Sr2CrO4Cl in Pbcm, Te substituting for Cl, 1 in 4 / DFT (r2SCAN) (remark: doubtful: it includes the strain energy of another functional's geometry) / substitutional energy 3.39 eV
w-boron nitride in P6<sub>3</sub>mc, carbon dopant on a nitrogen site, 1 in 24 / SCAN (remark: doubtful: it includes the strain energy of another functional's geometry) / substitutional energy 4.81 eV
rocksalt scandium(III) nitride, sulfur dopant on a nitrogen site, 1 in 16 / DFT-PBEsol / substitutional energy 1.07 eV
hexagonal graphite (carbon), substitutional phosphorus (site 1 of 2), 1 in 36 / RPBE (remark: doubtful: it includes the strain energy of another functional's geometry) / substitutional energy 3.20 eV
In<sub>2</sub>Al<sub>3</sub>Sb<sub>2</sub>As<sub>3</sub> in Cm, tellurium dopant on an antimony site (next to 1 Al and 3 In), 1 in 6 / PBEsol+D3(BJ) (remark: doubtful: it includes the strain energy of another functional's geometry) / substitutional energy 0.07 eV
Ba<sub>4</sub>Bi<sub>3</sub> in I-43d, lead dopant on a bismuth site, 1 in 12 / DFT (r2SCAN) / substitutional energy 1.17 eV
In<sub>2</sub>AlGaSb<sub>3</sub>As in P1, silicon dopant on an indium site (next to 1 As and 3 Sb), 1 in 8 / DFT (r2SCAN) (remark: doubtful) / substitutional energy 1.41 eV
TiNbCo<sub>4</sub> in F-43m, ruthenium dopant on a cobalt site, 1 in 16 / MACE-MPA-0 (machine-learned potential) / substitutional energy 0.07 eV
Pb<sub>5</sub>S<sub>3</sub>SeTe in R3m, aluminum dopant on a lead site (site 1 of 5), 1 in 20 / DFT (LDA) (remark: doubtful: it includes the strain energy of another functional's geometry) / substitutional energy -0.25 eV
Ga<sub>4</sub>AsPSb<sub>2</sub> in Pm, selenium dopant on a phosphorus site, 1 in 4 / DFT (r2SCAN) / substitutional energy 0.42 eV
Al<sub>3</sub>N<sub>2</sub>P in P3m1, iron dopant on an aluminum site (site 3 of 6), 1 in 18 / PET-OMat-S (machine-learned potential) / substitutional energy 2.57 eV
Pt<sub>3</sub>Se<sub>4</sub>Te<sub>2</sub> in P3m1, bismuth dopant on a tellurium site (site 1 of 2), 1 in 8 / DFT-PBE (remark: doubtful: it includes the strain energy of another functional's geometry) / substitutional energy 0.26 eV
TaNb<sub>3</sub>O<sub>8</sub> in Cmmm, chlorine dopant on an oxygen site (site 2 of 3), 1 in 16 / DFT-PBE / substitutional energy 2.71 eV
Hg<sub>5</sub>In<sub>2</sub>Te<sub>8</sub> in I-4m2, silver dopant on a mercury site (site 1 of 2), 1 in 10 / DFT-PBEsol (remark: doubtful) / substitutional energy 0.57 eV
Ag<sub>3</sub>Cl<sub>2</sub>Br in Immm, copper dopant on a silver site (site 1 of 2), 1 in 15 / DFT-PBE / substitutional energy 0.15 eV
wurtzite aluminium nitride, arsenic dopant on a nitrogen site, 1 in 18 / PBE+D3 (remark: doubtful: it includes the strain energy of another functional's geometry) / substitutional energy 5.09 eV
InGa<sub>2</sub>AlO<sub>6</sub> in R3, tin dopant on an indium site, 1 in 4 / DFT-PBEsol / substitutional energy 1.38 eV
CdS in I4/mmm, Ga substituting for Cd, under +3% of biaxial strain in the (001) plane, 1 in 16 / SCAN (remark: doubtful: it includes the strain energy of another functional's geometry) / substitutional energy 0.60 eV
t-zirconium(IV) oxide, tantalum dopant on a zirconium site, 1 in 8 / DFT-PBEsol / substitutional energy 3.39 eV
YSc5In2N8 in R3m, C substituting for N (site 7 of 8), 1 in 24 / DFT-PBE / substitutional energy 3.23 eV
Se in C2, As substituting for Se (site 2 of 2), under +2% of biaxial strain in the (11-20) plane, 1 in 24 / DFT (r2SCAN) (remark: doubtful: it includes the strain energy of another functional's geometry) / substitutional energy 0.29 eV
Ge<sub>5</sub>Si<sub>9</sub> in R3m, tin dopant on a germanium site (site 4 of 5), 1 in 15 / PET-OMat-S (machine-learned potential) / substitutional energy 0.54 eV
Ti<sub>5</sub>C<sub>2</sub>N<sub>3</sub> in C2/m, lead dopant on a titanium site (next to 4 C and 2 N), 1 in 15 / DFT-PBE / substitutional energy 9.27 eV
InGa2P2As in P3m1, N substituting for P (next to 4 Ga), 1 in 8 / DFT (LDA) / substitutional energy 1.07 eV